Relaxed structures from a DFT study of a Si vacancy near the interface of pseudomorphic Si on Si0.75Ge0.25(001)

They can include metastable forms and reference structures, such as a clean host or a free molecule. Learned potentials proposed many of the starting structures, and made any amorphous part.

A periodic cell (Ge30Si209, charge +1, net moment 1 μB), relaxed in r2SCAN:
239
Lattice="12.287 0 0 0 12.287 0 0 0 32.6992" pbc="T T T"
Si 7.991 0.596 0.677
Si 11.673 1.863 0.684
Si 3.068 3.052 0.704
Si 6.744 4.316 0.679
Ge 10.442 5.518 0.707
Si 1.85 6.739 0.703
Si 5.525 7.99 0.698
Ge 9.21 9.213 0.704
Ge 0.638 10.399 0.685
Si 4.313 11.664 0.706
Si 2.432 4.888 2.047
Si 6.165 6.156 2.039
Ge 0.015 0.019 2.073
Si 3.696 1.218 2.065
Ge 7.38 2.457 2.066
Si 11.072 3.659 2.089
Si 9.844 7.371 2.103
Si 1.245 8.552 2.094
Si 4.906 9.821 2.072
Si 8.554 11.073 2.071
Si 1.884 0.608 3.444
Si 5.523 1.807 3.438
Si 0.611 4.307 3.436
Ge 4.291 5.54 3.416
Si 7.987 6.765 3.413
Si 3.072 9.213 3.443
Si 6.736 10.442 3.438
Si 9.25 3.05 3.452
Si 11.69 7.961 3.453
Ge 10.405 11.668 3.473
Ge 1.224 2.45 4.838
Ge 4.918 3.653 4.845
Ge 8.614 4.916 4.821
Si 0.007 6.127 4.825
Si 3.649 7.38 4.811
Si 7.366 8.588 4.76
Si 11.077 9.793 4.798
Si 2.491 11.068 4.794
Si 6.147 12.283 4.809
Si 9.813 1.248 4.861
Si 7.963 0.64 6.184
Si 11.644 1.835 6.231
Si 3.062 3.07 6.244
Si 6.772 4.286 6.223
Si 10.48 5.508 6.212
Si 1.842 6.738 6.186
Ge 5.534 7.95 6.166
Ge 9.222 9.158 6.164
Ge 0.627 10.456 6.184
Si 4.303 11.716 6.163
Si 1.222 8.571 7.537
Si 0.001 0.021 7.596
Si 3.691 1.23 7.574
Si 7.373 2.456 7.573
Si 11.061 3.677 7.591
Si 2.454 4.915 7.577
Si 6.14 6.103 7.579
Si 9.815 7.309 7.572
Ge 4.93 9.869 7.553
Ge 8.619 11.072 7.567
Si 1.851 0.628 8.936
Si 5.529 1.865 8.926
Si 9.212 3.052 8.942
Si 0.62 4.298 8.946
Si 4.304 5.488 8.933
Si 7.98 6.704 8.921
Ge 11.664 7.981 8.947
Ge 3.037 9.223 8.944
Si 6.775 10.445 8.946
Si 10.473 11.677 8.968
Ge 6.176 0.021 10.313
Si 9.822 1.217 10.306
Si 1.263 2.469 10.297
Si 4.913 3.672 10.319
Si 8.565 4.881 10.293
Si 0.026 6.125 10.32
Ge 3.696 7.33 10.342
Ge 7.386 8.578 10.314
Si 11.056 9.846 10.347
Si 2.404 11.081 10.311
Si 8.025 0.627 11.719
Ge 11.696 1.808 11.675
Si 3.074 3.076 11.686
Si 6.751 4.287 11.685
Ge 10.416 5.553 11.662
Si 1.828 6.729 11.717
Si 5.553 7.94 11.72
Si 9.225 9.24 11.71
Si 0.614 10.432 11.696
Ge 4.265 11.68 11.691
Si 1.252 8.597 13.041
Si 3.645 1.245 13.067
Si 7.389 2.467 13.053
Ge 11.054 3.689 13.097
Si 2.47 4.904 13.066
Si 6.153 6.113 13.077
Si 9.788 7.399 13.06
Ge 4.929 9.794 13.101
Si 8.611 11.069 13.08
Si 0.012 12.242 13.082
Si 1.846 0.573 14.429
Ge 5.524 1.836 14.442
Si 0.652 4.292 14.429
Si 4.304 5.522 14.434
Si 7.979 6.758 14.442
Ge 11.662 8.013 14.417
Si 10.454 11.662 14.435
Si 9.177 3.099 14.456
Si 3.05 9.184 14.458
Si 6.794 10.444 14.467
Ge 9.815 1.236 15.82
Ge 1.243 2.437 15.815
Si 4.917 3.709 15.821
Si 8.588 4.934 15.821
Ge 0.02 6.125 15.824
Si 3.69 7.354 15.803
Si 7.383 8.591 15.815
Si 11.048 9.854 15.823
Si 2.454 11.035 15.8
Si 6.137 12.25 15.832
Si 7.954 0.596 17.192
Si 11.678 1.853 17.217
Si 3.107 3.072 17.186
Si 6.75 4.309 17.182
Si 10.431 5.516 17.193
Si 1.88 6.757 17.195
Si 5.525 7.98 17.165
Si 9.221 9.208 17.179
Si 0.611 10.451 17.163
Si 4.282 11.644 17.174
Si 3.698 1.218 18.521
Si 7.372 2.458 18.524
Si 2.471 4.908 18.535
Si 6.133 6.155 18.542
Si 9.835 7.361 18.539
Si 1.229 8.605 18.516
Si 4.902 9.799 18.541
Si 8.588 11.044 18.53
Si 12.285 12.28 18.532
Si 11.061 3.704 18.564
Si 1.848 0.613 19.866
Si 5.54 1.829 19.875
Si 9.219 3.066 19.888
Si 0.655 4.322 19.923
Si 4.279 5.514 19.922
Si 7.985 6.756 19.888
Si 11.699 7.994 19.901
Si 3.033 9.194 19.917
Si 6.742 10.429 19.883
Si 10.432 11.669 19.872
Si 9.828 1.22 21.231
Si 1.24 2.445 21.231
Si 4.937 3.664 21.233
Si 8.618 4.915 21.225
Si 7.349 8.589 21.229
Si 11.038 9.836 21.225
Si 2.452 11.067 21.23
Si 6.146 12.278 21.23
Si 0.021 6.167 21.257
Si 3.661 7.354 21.266
Si 7.989 0.603 22.581
Si 11.674 1.843 22.573
Si 3.092 3.043 22.575
Si 6.778 4.292 22.586
Si 10.474 5.539 22.599
Si 5.5 7.963 22.609
Si 9.198 9.207 22.583
Si 0.598 10.457 22.568
Si 4.304 11.657 22.576
Si 1.217 8.594 23.837
Si 12.279 0.01 23.931
Si 3.699 1.204 23.932
Si 7.381 2.445 23.931
Si 11.063 3.681 23.929
Si 2.484 4.899 23.855
Si 6.153 6.126 23.937
Si 9.822 7.371 23.933
Si 4.916 9.823 23.933
Si 8.599 11.051 23.933
Si 0.637 4.324 25.232
Si 4.287 5.528 25.249
Si 11.697 7.966 25.238
Si 3.054 9.176 25.227
Si 1.845 0.608 25.269
Si 5.535 1.834 25.276
Si 9.222 3.062 25.281
Si 7.99 6.747 25.288
Si 6.759 10.435 25.283
Si 10.445 11.665 25.278
Si 9.834 1.222 26.633
Si 1.244 2.468 26.605
Si 4.909 3.679 26.612
Si 8.605 4.902 26.631
Si 0.012 6.139 26.612
Si 3.678 7.362 26.608
Si 7.374 8.591 26.63
Si 11.075 9.817 26.609
Si 2.447 11.035 26.6
Si 6.144 12.278 26.63
Si 7.987 0.605 27.98
Si 11.685 1.848 27.967
Si 3.076 3.07 27.971
Si 6.753 4.293 27.973
Si 10.453 5.519 27.97
Si 1.847 6.752 27.972
Si 5.524 7.974 27.965
Si 9.227 9.203 27.969
Si 0.621 10.431 27.969
Si 4.294 11.654 27.963
Si 3.683 1.218 29.319
Si 7.365 2.447 29.328
Si 11.065 3.681 29.332
Si 2.462 4.911 29.326
Si 6.134 6.133 29.322
Si 9.832 7.36 29.321
Si 1.236 8.594 29.327
Si 4.917 9.815 29.317
Si 8.61 11.05 29.325
Si 0.013 12.284 29.315
Si 1.848 0.606 30.68
Si 5.524 1.831 30.684
Si 9.212 3.062 30.677
Si 0.625 4.297 30.681
Si 4.298 5.522 30.687
Si 7.98 6.75 30.667
Si 11.676 7.974 30.668
Si 3.085 9.201 30.679
Si 6.758 10.434 30.671
Si 10.456 11.675 30.669
Si 9.836 1.222 32.035
Si 1.234 2.451 32.035
Si 4.902 3.676 32.041
Si 8.577 4.904 32.016
Si 0.022 6.146 32.028
Si 3.687 7.363 32.048
Si 7.347 8.585 32.02
Si 11.061 9.821 32
Si 2.498 11.054 32.021
Si 6.146 12.274 32.034

A periodic cell (Ge30Si209, charge +2), relaxed in r2SCAN:
239
Lattice="12.287 0 0 0 12.287 0 0 0 32.6992" pbc="T T T"
Si 7.992 0.599 0.683
Si 11.672 1.865 0.688
Si 3.069 3.053 0.708
Si 6.745 4.317 0.685
Ge 10.443 5.52 0.713
Si 1.85 6.741 0.707
Si 5.524 7.994 0.704
Ge 9.21 9.217 0.709
Ge 0.639 10.402 0.689
Si 4.314 11.667 0.709
Si 6.164 6.157 2.043
Ge 0.014 0.021 2.076
Si 3.697 1.22 2.068
Ge 7.38 2.46 2.071
Si 11.073 3.661 2.093
Si 2.433 4.89 2.05
Si 9.844 7.373 2.106
Si 1.244 8.555 2.096
Si 4.905 9.824 2.075
Si 8.554 11.075 2.076
Si 1.884 0.61 3.447
Si 5.523 1.808 3.441
Si 0.612 4.308 3.439
Ge 4.292 5.541 3.419
Si 7.988 6.766 3.415
Si 3.072 9.215 3.446
Si 6.736 10.443 3.441
Si 9.251 3.052 3.455
Si 11.691 7.963 3.455
Ge 10.406 11.669 3.476
Ge 1.224 2.451 4.839
Ge 4.917 3.654 4.847
Ge 8.614 4.918 4.823
Si 0.007 6.128 4.826
Si 3.648 7.381 4.812
Si 7.365 8.589 4.761
Si 11.076 9.793 4.8
Si 2.49 11.069 4.796
Si 6.146 12.284 4.811
Si 9.813 1.249 4.863
Si 7.963 0.64 6.184
Si 11.645 1.836 6.231
Si 3.062 3.071 6.245
Si 6.772 4.286 6.224
Si 10.481 5.509 6.212
Si 1.842 6.738 6.187
Ge 5.534 7.951 6.167
Ge 9.222 9.158 6.164
Ge 0.627 10.456 6.185
Si 4.302 11.716 6.163
Si 1.222 8.571 7.536
Si 0.001 0.021 7.595
Si 3.69 1.23 7.573
Si 7.372 2.456 7.573
Si 11.06 3.677 7.59
Si 2.453 4.915 7.576
Si 6.139 6.103 7.578
Si 9.814 7.309 7.571
Ge 4.929 9.869 7.552
Ge 8.618 11.072 7.566
Si 1.851 0.628 8.935
Si 5.529 1.864 8.924
Si 9.212 3.051 8.94
Si 0.62 4.297 8.944
Si 4.303 5.487 8.932
Si 7.98 6.703 8.919
Ge 11.664 7.981 8.945
Ge 3.037 9.222 8.943
Si 6.775 10.444 8.944
Si 10.473 11.675 8.966
Ge 6.175 0.02 10.31
Si 9.821 1.216 10.303
Si 1.262 2.467 10.295
Si 4.912 3.671 10.317
Si 8.565 4.88 10.29
Si 0.026 6.125 10.318
Ge 3.695 7.33 10.34
Ge 7.385 8.577 10.31
Si 11.056 9.845 10.344
Si 2.403 11.08 10.309
Si 8.025 0.625 11.714
Ge 11.695 1.805 11.671
Si 3.074 3.073 11.684
Si 6.75 4.286 11.68
Ge 10.416 5.551 11.658
Si 1.827 6.728 11.714
Si 5.552 7.939 11.715
Si 9.225 9.238 11.705
Si 0.614 10.431 11.692
Ge 4.265 11.678 11.687
Si 7.388 2.465 13.047
Si 1.252 8.595 13.036
Si 3.644 1.242 13.063
Ge 11.053 3.687 13.091
Si 2.469 4.902 13.062
Si 6.152 6.111 13.071
Si 9.788 7.396 13.054
Ge 4.929 9.792 13.096
Si 8.61 11.066 13.074
Si 0.011 12.24 13.078
Si 1.846 0.569 14.424
Ge 5.525 1.834 14.435
Si 9.176 3.095 14.449
Si 0.651 4.288 14.423
Si 4.304 5.519 14.428
Si 7.979 6.755 14.434
Ge 11.661 8.011 14.41
Si 10.453 11.656 14.428
Si 3.051 9.182 14.452
Si 6.795 10.442 14.461
Ge 9.811 1.231 15.811
Ge 1.241 2.434 15.809
Si 4.917 3.706 15.814
Si 8.585 4.932 15.812
Ge 0.019 6.122 15.816
Si 3.691 7.352 15.795
Si 7.386 8.588 15.807
Si 11.048 9.85 15.818
Si 2.454 11.031 15.795
Si 6.14 12.248 15.825
Si 7.955 0.592 17.188
Si 11.675 1.842 17.205
Si 3.107 3.069 17.178
Si 6.75 4.306 17.175
Si 10.429 5.511 17.181
Si 1.88 6.754 17.185
Si 5.527 7.979 17.154
Si 9.222 9.204 17.174
Si 0.61 10.445 17.157
Si 4.282 11.646 17.165
Si 3.697 1.216 18.515
Si 7.368 2.455 18.519
Si 11.048 3.69 18.543
Si 2.468 4.905 18.524
Si 6.136 6.157 18.532
Si 9.837 7.353 18.532
Si 1.23 8.598 18.509
Si 4.914 9.803 18.526
Si 8.593 11.04 18.526
Si 12.285 12.274 18.526
Si 1.848 0.608 19.859
Si 5.535 1.831 19.871
Si 9.215 3.058 19.881
Si 0.644 4.297 19.892
Si 4.278 5.517 19.908
Si 7.987 6.753 19.882
Si 11.706 7.977 19.896
Si 3.04 9.206 19.894
Si 6.746 10.431 19.878
Si 10.438 11.659 19.87
Si 9.827 1.211 21.225
Si 1.227 2.437 21.22
Si 4.935 3.675 21.226
Si 8.608 4.906 21.218
Si 12.281 6.118 21.229
Si 3.705 7.385 21.232
Si 7.363 8.594 21.221
Si 11.045 9.818 21.222
Si 2.463 11.067 21.224
Si 6.149 12.282 21.225
Si 3.07 3.081 22.549
Si 7.989 0.602 22.58
Si 11.674 1.82 22.568
Si 6.771 4.294 22.584
Si 10.462 5.519 22.591
Si 5.515 7.983 22.604
Si 9.207 9.203 22.583
Si 0.62 10.419 22.552
Si 4.303 11.68 22.571
Si 3.688 1.234 23.933
Si 7.378 2.446 23.927
Si 11.05 3.66 23.926
Si 2.46 4.883 23.93
Si 6.157 6.136 23.93
Si 9.825 7.362 23.926
Si 1.241 8.615 23.926
Si 4.927 9.845 23.933
Si 8.604 11.05 23.93
Si 0.001 12.269 23.932
Si 1.844 0.611 25.265
Si 5.531 1.844 25.273
Si 9.213 3.058 25.284
Si 0.596 4.322 25.256
Si 4.292 5.558 25.255
Si 7.992 6.75 25.288
Si 11.691 7.95 25.252
Si 3.092 9.192 25.259
Si 6.768 10.442 25.286
Si 10.449 11.659 25.278
Si 9.833 1.22 26.633
Si 1.243 2.46 26.617
Si 4.901 3.68 26.616
Si 8.602 4.904 26.632
Si 0.001 6.139 26.642
Si 3.688 7.371 26.639
Si 7.378 8.594 26.631
Si 11.079 9.823 26.619
Si 2.45 11.052 26.618
Si 6.145 12.284 26.63
Si 7.987 0.609 27.981
Si 11.677 1.85 27.973
Si 3.073 3.076 27.978
Si 6.749 4.301 27.973
Si 10.439 5.519 27.986
Si 1.847 6.755 27.985
Si 5.538 7.98 27.981
Si 9.228 9.201 27.973
Si 0.623 10.433 27.977
Si 4.303 11.661 27.972
Si 0.014 0.002 29.322
Si 3.683 1.222 29.326
Si 7.362 2.45 29.328
Si 11.061 3.683 29.341
Si 2.46 4.914 29.337
Si 6.138 6.135 29.334
Si 9.828 7.364 29.333
Si 1.237 8.598 29.338
Si 4.921 9.82 29.327
Si 8.611 11.055 29.327
Si 1.849 0.61 30.685
Si 5.526 1.835 30.688
Si 9.207 3.065 30.682
Si 0.623 4.299 30.688
Si 4.299 5.525 30.695
Si 7.979 6.753 30.68
Si 11.675 7.977 30.675
Si 3.087 9.205 30.685
Si 6.763 10.438 30.677
Si 10.454 11.679 30.672
Si 9.833 1.226 32.04
Si 1.233 2.454 32.04
Si 4.903 3.678 32.047
Si 8.577 4.907 32.025
Si 0.021 6.149 32.034
Si 7.346 8.589 32.028
Si 11.061 9.825 32.005
Si 2.499 11.057 32.026
Si 6.148 12.277 32.039
Si 3.688 7.366 32.054

A periodic cell (Ge30Si209, charge -1, net moment 1 μB), relaxed in r2SCAN:
239
Lattice="12.287 0 0 0 12.287 0 0 0 32.6992" pbc="T T T"
Si 7.979 0.587 0.659
Si 11.664 1.854 0.673
Si 3.051 3.042 0.689
Si 6.721 4.3 0.655
Ge 10.424 5.513 0.692
Si 1.832 6.733 0.693
Si 5.505 7.982 0.685
Ge 9.19 9.206 0.689
Ge 0.622 10.39 0.675
Si 4.294 11.655 0.698
Si 2.419 4.881 2.036
Si 6.148 6.144 2.022
Ge 0.006 0.013 2.066
Si 3.683 1.213 2.058
Ge 7.369 2.45 2.051
Si 11.061 3.655 2.078
Si 9.828 7.365 2.092
Si 1.231 8.547 2.087
Si 4.892 9.814 2.065
Si 8.542 11.067 2.06
Si 1.873 0.607 3.442
Si 5.513 1.804 3.43
Si 9.238 3.048 3.443
Si 0.598 4.306 3.43
Ge 4.278 5.537 3.408
Si 7.971 6.759 3.402
Si 11.675 7.959 3.447
Si 3.059 9.211 3.44
Si 6.724 10.439 3.432
Ge 10.393 11.667 3.466
Ge 1.215 2.452 4.836
Ge 4.91 3.652 4.842
Ge 8.605 4.915 4.817
Si 12.284 6.128 4.822
Si 3.64 7.379 4.808
Si 7.356 8.586 4.754
Si 11.067 9.794 4.795
Si 2.483 11.069 4.794
Si 6.139 12.283 4.806
Si 9.804 1.249 4.858
Si 7.955 0.644 6.185
Si 11.635 1.84 6.232
Si 3.054 3.075 6.245
Si 6.764 4.29 6.224
Si 10.471 5.513 6.212
Si 1.833 6.742 6.187
Ge 5.525 7.954 6.167
Ge 9.212 9.161 6.163
Ge 0.618 10.46 6.185
Si 4.296 11.72 6.165
Si 1.218 8.577 7.541
Si 12.283 0.028 7.6
Si 3.688 1.236 7.578
Si 7.369 2.462 7.578
Si 11.056 3.684 7.595
Si 2.451 4.921 7.581
Si 6.137 6.109 7.583
Si 9.81 7.316 7.575
Ge 4.926 9.875 7.559
Ge 8.614 11.077 7.571
Si 1.847 0.638 8.942
Si 5.526 1.874 8.934
Si 4.301 5.498 8.941
Si 7.977 6.716 8.93
Si 9.208 3.063 8.95
Si 0.617 4.309 8.953
Ge 11.66 7.992 8.954
Ge 3.032 9.232 8.953
Si 6.771 10.455 8.956
Si 10.468 11.687 8.976
Ge 6.175 0.033 10.327
Si 9.822 1.23 10.317
Si 1.264 2.481 10.306
Si 4.914 3.684 10.33
Si 8.567 4.896 10.304
Si 0.026 6.138 10.331
Ge 7.386 8.591 10.329
Si 2.403 11.094 10.322
Ge 3.696 7.342 10.355
Si 11.056 9.859 10.358
Si 8.026 0.645 11.735
Ge 11.697 1.825 11.689
Si 3.074 3.091 11.699
Si 6.753 4.305 11.699
Ge 10.418 5.57 11.679
Si 1.827 6.745 11.732
Si 5.552 7.955 11.739
Si 9.227 9.259 11.728
Si 0.615 10.449 11.711
Ge 4.263 11.695 11.708
Si 3.648 1.264 13.086
Si 7.394 2.49 13.071
Ge 11.062 3.707 13.115
Si 2.474 4.92 13.083
Si 6.157 6.13 13.099
Si 9.794 7.418 13.081
Si 1.255 8.615 13.059
Ge 4.933 9.812 13.122
Si 8.619 11.092 13.101
Si 0.016 12.262 13.101
Ge 11.669 8.035 14.442
Si 1.848 0.596 14.452
Ge 5.527 1.863 14.461
Si 9.185 3.12 14.476
Si 0.659 4.313 14.453
Si 4.304 5.542 14.458
Si 7.986 6.78 14.464
Si 3.053 9.205 14.481
Si 6.802 10.467 14.488
Si 10.462 11.691 14.463
Ge 1.249 2.462 15.848
Si 8.604 4.954 15.843
Si 3.697 7.378 15.831
Si 7.394 8.617 15.839
Si 2.459 11.059 15.825
Si 6.147 12.282 15.848
Ge 9.832 1.27 15.857
Si 4.915 3.732 15.852
Ge 0.033 6.146 15.852
Si 11.061 9.88 15.851
Si 7.965 0.621 17.216
Si 3.102 3.101 17.234
Si 6.76 4.337 17.194
Si 10.444 5.541 17.22
Si 1.888 6.788 17.23
Si 5.537 8.011 17.185
Si 9.236 9.229 17.205
Si 0.623 10.473 17.201
Si 4.295 11.68 17.189
Si 11.69 1.895 17.269
Si 7.375 2.486 18.544
Si 0.008 0.021 18.571
Si 3.688 1.232 18.561
Si 11.095 3.758 18.626
Si 2.474 4.946 18.588
Si 6.149 6.176 18.555
Si 9.875 7.393 18.57
Si 1.246 8.632 18.569
Si 4.904 9.844 18.553
Si 8.607 11.071 18.555
Si 1.845 0.614 19.935
Si 5.537 1.856 19.897
Si 9.22 3.097 19.904
Si 4.311 5.561 19.93
Si 8.014 6.774 19.884
Si 3.073 9.245 19.938
Si 6.759 10.454 19.888
Si 10.451 11.681 19.914
Si 0.659 4.422 20.016
Si 11.71 8.027 19.954
Si 6.135 0.004 21.242
Si 9.825 1.245 21.241
Si 7.411 8.615 21.222
Si 1.233 2.487 21.258
Si 4.931 3.7 21.251
Si 8.635 4.944 21.252
Si 3.701 7.405 21.299
Si 11.101 9.873 21.297
Si 2.385 11.039 21.328
Si 0.123 6.32 21.451
Si 7.981 0.613 22.586
Si 11.661 1.869 22.59
Si 3.083 3.087 22.598
Si 6.784 4.308 22.593
Si 10.474 5.585 22.617
Si 5.593 7.987 22.56
Si 9.229 9.226 22.582
Si 4.286 11.659 22.581
Si 0.604 10.322 22.775
Si 2.014 7.025 22.935
Si 3.674 1.218 23.933
Si 7.372 2.453 23.936
Si 11.059 3.711 23.936
Si 6.146 6.137 23.938
Si 4.889 9.784 23.9
Si 8.58 11.052 23.931
Si 12.251 12.283 23.896
Si 2.484 4.935 23.959
Si 9.827 7.405 23.965
Si 2.918 8.913 24.912
Si 11.753 8.078 25.126
Si 1.811 0.571 25.25
Si 5.526 1.812 25.274
Si 9.215 3.07 25.28
Si 0.622 4.306 25.282
Si 4.332 5.466 25.306
Si 7.982 6.751 25.282
Si 6.727 10.41 25.267
Si 10.424 11.673 25.279
Si 2.378 10.86 26.41
Si 12.272 6.208 26.547
Si 9.806 1.219 26.628
Si 1.218 2.429 26.612
Si 4.93 3.633 26.644
Si 8.595 4.907 26.629
Si 3.656 7.34 26.553
Si 7.351 8.582 26.625
Si 11.032 9.791 26.58
Si 6.114 12.243 26.612
Si 10.457 5.533 27.941
Si 1.827 6.739 27.931
Si 5.489 7.966 27.934
Si 0.596 10.401 27.909
Si 4.216 11.564 27.855
Si 7.956 0.59 27.969
Si 11.661 1.828 27.97
Si 3.059 3.039 27.965
Si 6.759 4.273 27.985
Si 9.2 9.203 27.959
Si 3.648 1.15 29.26
Si 7.354 2.426 29.331
Si 11.049 3.682 29.311
Si 2.44 4.899 29.298
Si 6.108 6.126 29.302
Si 9.812 7.356 29.304
Si 1.218 8.58 29.292
Si 4.885 9.799 29.286
Si 8.583 11.039 29.318
Si 0.002 12.251 29.285
Si 5.489 1.792 30.646
Si 7.957 6.744 30.648
Si 11.661 7.965 30.647
Si 10.443 11.656 30.649
Si 1.827 0.583 30.658
Si 9.204 3.05 30.668
Si 0.609 4.287 30.664
Si 4.273 5.51 30.667
Si 3.058 9.188 30.657
Si 6.725 10.427 30.651
Si 9.832 1.208 32.021
Si 1.221 2.438 32.013
Si 4.877 3.652 32.008
Si 8.557 4.896 32
Si 0.007 6.139 32.011
Si 3.667 7.353 32.031
Si 7.323 8.579 32.002
Si 11.046 9.808 31.987
Si 2.481 11.04 32.007
Si 6.125 12.261 32.023

A periodic cell (Ge30Si209, charge -4), relaxed in r2SCAN:
239
Lattice="12.287 0 0 0 12.287 0 0 0 32.6992" pbc="T T T"
Si 8.028 0.625 0.651
Si 11.7 1.882 0.671
Si 3.097 3.074 0.691
Si 6.784 4.344 0.662
Ge 10.475 5.538 0.693
Si 1.878 6.757 0.687
Si 5.562 8.01 0.673
Ge 9.241 9.229 0.688
Ge 0.67 10.41 0.665
Si 4.354 11.68 0.679
Si 3.722 1.231 2.045
Si 2.452 4.904 2.036
Si 6.191 6.176 2.024
Ge 0.038 0.03 2.058
Ge 7.405 2.476 2.05
Si 11.095 3.674 2.08
Si 9.863 7.385 2.097
Si 1.266 8.564 2.085
Si 4.933 9.836 2.054
Si 8.58 11.093 2.051
Si 1.907 0.621 3.429
Si 5.543 1.823 3.423
Si 9.271 3.064 3.445
Si 0.63 4.322 3.428
Ge 4.312 5.558 3.403
Si 8.006 6.782 3.407
Si 11.708 7.974 3.448
Si 3.094 9.229 3.432
Si 6.76 10.46 3.424
Ge 10.425 11.682 3.465
Si 6.157 0.009 4.799
Ge 1.234 2.458 4.829
Ge 4.927 3.663 4.837
Ge 8.621 4.926 4.817
Si 0.014 6.135 4.821
Si 3.657 7.392 4.803
Si 7.378 8.603 4.752
Si 11.087 9.803 4.793
Si 2.505 11.079 4.784
Si 9.824 1.258 4.856
Si 7.972 0.649 6.181
Si 11.651 1.847 6.231
Si 3.068 3.08 6.242
Si 6.776 4.295 6.225
Si 10.484 5.519 6.215
Si 1.848 6.748 6.183
Ge 5.542 7.962 6.164
Ge 9.23 9.168 6.165
Ge 0.638 10.467 6.182
Si 4.311 11.73 6.159
Si 1.219 8.575 7.537
Si 12.284 0.028 7.601
Si 3.689 1.238 7.574
Si 7.369 2.461 7.575
Si 11.057 3.682 7.595
Si 2.449 4.921 7.577
Si 6.135 6.106 7.582
Si 9.807 7.314 7.578
Ge 4.925 9.877 7.555
Ge 8.614 11.079 7.574
Si 1.846 0.637 8.941
Si 5.523 1.872 8.93
Si 9.204 3.058 8.948
Si 4.295 5.493 8.937
Si 7.971 6.708 8.928
Si 0.614 4.305 8.95
Ge 11.658 7.987 8.954
Ge 3.028 9.229 8.95
Si 6.767 10.449 8.956
Si 10.467 11.684 8.977
Ge 6.16 0.024 10.324
Si 9.805 1.22 10.316
Si 1.248 2.473 10.306
Si 4.896 3.675 10.329
Si 8.546 4.881 10.304
Si 0.009 6.125 10.332
Ge 7.362 8.574 10.328
Si 2.384 11.085 10.32
Ge 3.674 7.329 10.355
Si 11.035 9.847 10.358
Si 8.007 0.629 11.734
Ge 11.678 1.813 11.69
Si 3.053 3.08 11.703
Si 6.731 4.288 11.701
Ge 10.394 5.555 11.681
Si 1.805 6.73 11.735
Si 5.526 7.936 11.743
Si 9.2 9.238 11.724
Si 0.594 10.434 11.709
Ge 4.241 11.683 11.706
Si 3.615 1.246 13.085
Si 7.361 2.465 13.071
Ge 11.024 3.686 13.122
Si 2.438 4.903 13.089
Si 6.117 6.103 13.102
Si 9.752 7.396 13.083
Si 1.221 8.595 13.059
Ge 4.894 9.791 13.119
Si 8.576 11.061 13.093
Si 12.27 12.239 13.098
Si 1.815 0.569 14.448
Ge 11.628 8.012 14.442
Si 10.418 11.652 14.446
Ge 5.493 1.835 14.463
Si 9.139 3.095 14.479
Si 0.621 4.291 14.457
Si 4.265 5.514 14.469
Si 7.94 6.755 14.466
Si 3.014 9.181 14.483
Si 6.758 10.44 14.486
Ge 9.77 1.217 15.835
Ge 1.205 2.429 15.844
Si 8.538 4.924 15.849
Si 3.647 7.351 15.837
Si 7.332 8.589 15.842
Si 2.411 11.03 15.829
Si 4.87 3.692 15.862
Ge 12.264 6.119 15.859
Si 11.007 9.851 15.851
Si 6.092 12.245 15.854
Si 7.907 0.585 17.216
Si 11.629 1.83 17.231
Si 3.059 3.05 17.242
Si 6.698 4.31 17.221
Si 10.374 5.511 17.218
Si 1.837 6.755 17.233
Si 5.478 7.983 17.203
Si 9.171 9.204 17.2
Si 0.572 10.436 17.201
Si 4.24 11.639 17.205
Si 3.627 1.176 18.592
Si 7.315 2.441 18.552
Si 11.009 3.671 18.562
Si 2.426 4.9 18.573
Si 6.063 6.149 18.589
Si 9.783 7.366 18.566
Si 1.182 8.594 18.571
Si 4.837 9.806 18.581
Si 8.542 11.038 18.561
Si 12.245 12.269 18.567
Si 5.482 1.818 19.917
Si 9.162 3.054 19.902
Si 0.576 4.288 19.899
Si 7.926 6.759 19.915
Si 11.628 7.972 19.925
Si 6.697 10.424 19.909
Si 10.397 11.654 19.901
Si 1.782 0.537 19.974
Si 4.211 5.553 19.979
Si 2.996 9.193 19.969
Si 1.196 2.442 21.247
Si 8.563 4.904 21.246
Si 9.789 1.214 21.252
Si 4.878 3.675 21.256
Si 12.265 6.115 21.264
Si 7.29 8.593 21.275
Si 11.003 9.831 21.267
Si 6.081 12.255 21.275
Si 3.512 7.368 21.392
Si 2.314 10.955 21.396
Si 7.949 0.589 22.604
Si 11.642 1.849 22.595
Si 3.048 3.052 22.598
Si 6.731 4.298 22.596
Si 10.403 5.549 22.58
Si 5.442 7.98 22.627
Si 9.165 9.182 22.59
Si 4.23 11.617 22.632
Si 1.613 6.826 22.821
Si 0.453 10.251 22.823
Si 3.664 1.21 23.947
Si 7.369 2.456 23.938
Si 11.069 3.714 23.929
Si 2.46 4.911 23.921
Si 6.195 6.166 23.947
Si 10.097 7.468 23.926
Si 8.571 11.033 23.949
Si 12.246 12.282 23.926
Si 4.755 9.77 24.015
Si 0.303 8.294 24.61
Si 8.14 6.816 25.207
Si 1.823 0.588 25.289
Si 5.526 1.84 25.282
Si 9.23 3.09 25.273
Si 0.647 4.307 25.294
Si 4.323 5.551 25.275
Si 2.796 9.119 25.293
Si 6.697 10.418 25.277
Si 10.434 11.679 25.302
Si 0.152 6.338 26.397
Si 11.281 9.764 26.401
Si 6.162 0 26.627
Si 9.845 1.251 26.626
Si 1.251 2.453 26.624
Si 4.944 3.705 26.618
Si 8.663 4.968 26.591
Si 3.727 7.404 26.629
Si 7.452 8.605 26.597
Si 2.49 11.041 26.636
Si 10.58 5.631 27.826
Si 9.382 9.223 27.831
Si 6.811 4.326 27.947
Si 5.601 7.989 27.945
Si 8.014 0.624 27.967
Si 11.7 1.861 27.976
Si 3.104 3.082 27.97
Si 1.891 6.755 27.951
Si 0.632 10.476 27.955
Si 4.326 11.685 27.975
Si 9.893 7.394 29.247
Si 8.689 11.04 29.25
Si 0.036 0.016 29.323
Si 3.724 1.245 29.327
Si 7.408 2.478 29.309
Si 11.116 3.765 29.252
Si 2.495 4.93 29.319
Si 6.183 6.152 29.311
Si 1.272 8.617 29.288
Si 4.969 9.828 29.297
Si 9.269 3.114 30.626
Si 8.044 6.777 30.624
Si 11.715 7.996 30.634
Si 3.12 9.217 30.65
Si 6.827 10.447 30.623
Si 1.879 0.63 30.675
Si 5.568 1.865 30.676
Si 0.655 4.318 30.661
Si 4.339 5.54 30.672
Si 10.481 11.693 30.657
Si 9.87 1.259 32.001
Si 1.26 2.474 32.023
Si 4.94 3.7 32.035
Si 8.617 4.933 31.988
Si 0.052 6.169 32.005
Si 3.718 7.382 32.029
Si 7.391 8.601 31.987
Si 11.091 9.833 31.977
Si 2.535 11.067 32
Si 6.197 12.286 31.999
